| crystal | space group | method | formation energy per atom [eV atom⁻¹] |
|---|---|---|---|
| Ce2Fe17C3 | R-3m | r2SCAN | -0.02 |
| Cs$_3$RbOCl$_2$ | Immm | r2SCAN+rVV10 | -1.79 |
| Fe$_3$Ni$_2$Rh | Cmmm | r2SCAN | -0.09 |
| SrRu$_2$Si$_2$ | Fddd | r2SCAN | -0.76 |
| PaSiO4 | I41/amd | r2SCAN | -3.41 |
| C14H11NO3 | P21 | r2SCAN+rVV10 | -0.05 |
| C$_{12}$H$_{20}$CoN$_6$O$_8$S$_2$ | C2/m | r2SCAN+rVV10 | -0.30 |
| Mo2RuAl | Immm | r2SCAN | -0.32 |
| BiCu$_2$Br$_6$ | C2/m | r2SCAN+rVV10 | -0.55 |
| Sc2RuRh | P4/mmm | r2SCAN | -0.85 |
| MgAl$_2$ | P6$_3$/mmc | r2SCAN | -0.01 |
| ordered Sr$_{1.5}$Ca$_{3.5}$Ga$_2$ | C2/m | r2SCAN | -0.29 |
| Ni$_2$Zn$_3$In | P6/mmm | r2SCAN | -0.13 |
| LuAg$_2$ | I4/mmm | r2SCAN | -0.31 |
| Tl$_3$TbEr$_2$Te$_6$ | C2/m | r2SCAN+rVV10 | -1.23 |
| Mg$_8$Pt$_2$Cu | Immm | r2SCAN | -0.42 |
| Li$_2$MnVSe$_4$ | P2/m | r2SCAN | -1.09 |
| CaCu$_5$In$_7$ | Imm2 | r2SCAN | -0.12 |
| FePd$_4$Pt$_3$ | Pmmn | r2SCAN | -0.14 |
| HgGaI | P3m1 | r2SCAN+rVV10 | -0.16 |
| Y3Zn2In3 | Cmcm | r2SCAN | -0.56 |
| Ti$_4$NbPt$_5$ | P4/mmm | r2SCAN | -0.93 |
| Tl$_3$La$_2$HoTe$_6$ | C2/m | r2SCAN+rVV10 | -1.28 |
| Mg$_3$RhIn$_3$ | P6$_3$/mmc | r2SCAN | -0.27 |
| La$_5$Bi$_2$Sb$_2$ | Cmce | r2SCAN+rVV10 | -1.24 |
| Ni$_{10}$SnP$_3$ | P$\bar{3}$m1 | r2SCAN | -0.42 |
| Pd$_6$PtCu$_5$ | Cmmm | r2SCAN | -0.09 |
| Na$_2$CuHgBr$_6$ | P1 | r2SCAN+U+rVV10 | -0.96 |
| C9H9N5O3 | Cc | r2SCAN+rVV10 | -0.07 |
| Sr$_2$Pd$_4$CuSb$_3$ | P$\bar{4}$m2 | r2SCAN | -0.75 |
| WPt14Cu | P4/mmm | r2SCAN | -0.13 |
| Na2IrN | P-3m1 | r2SCAN | -0.20 |